Computed values

Compound, Case, Functional, Remark, Enthalpy at 298 K relative to the separated reactants [kJ/mol]
reactant complex of the gas-phase abstraction Ru(C2H5)Cp(CO)2 + Cl → Ru(CH3CH)Cp(CO)2 + HCl, in the doublet electronic state, PW6B95-D3(BJ)//ωB97X-D3(BJ), not checked against measurements, -92.8
reactant complex of the gas-phase silylation Cu(iPr-amd) + SiH2Cl2 → Cu(SiHCl2) + HiPr-amd, "singlet; HiPr-amd: N,N'-diisopropylacetamidine, iPr-amd: N,N'-diisopropylacetamidinate", PW6B95-D3(BJ)//ωB97X-D3(BJ), not checked against measurements, -87.9
product complex of the gas-phase ligand exchange Ni(CH2CHCH2)Cp + GeH4 → NiHCp + GeH3CH2CHCH2, spin multiplicity 1, ωB97M-V//ωB97X-D3(BJ), not checked against measurements, -2.0
product complex of the gas-phase abstraction Ru(CH3)Cp(CO)2 + O → Ru(CH2)Cp(CO)2 + OH, total spin 1, PBE0-D3(BJ)//ωB97X-D3(BJ), not checked against measurements, -51.1
reactant complex of the gas-phase protolysis Ta(N(CH3)2)5 + CH3CH(CH3)OH → Ta(CH3CH(CH3)O)(N(CH3)2)4 + HN(CH3)2, spin multiplicity 1, ωB97M-V//ωB97X-D3(BJ), not checked against measurements, -40.0
reactant complex of the gas-phase oxygen transfer TaHCp2 + N2O → TaH(O)Cp2 + N2, total spin 1, r2SCAN-D4//ωB97X-D3(BJ), not checked against measurements; strong spin-orbit coupling is left out, -55.0
product complex of the gas-phase ligand exchange Al(N(CH3)2)3 + Si2H6 → AlH(N(CH3)2)2 + CH3N(CH3)SiH2SiH3, spin multiplicity 1, ωB97M-V//ωB97X-D3(BJ), not checked against measurements, -60.0
reactant complex of the gas-phase ligand exchange Mo(N(CH3)2)4 + Al(CH3)3 → Mo(N(CH3)2)3(CH3) + Al(N(CH3)2)(CH3)2, spin multiplicity 1, PBE0-D3(BJ)//ωB97X-D3(BJ) (ωB97X-V for some structures), not checked against measurements; spin-contaminated, -90.4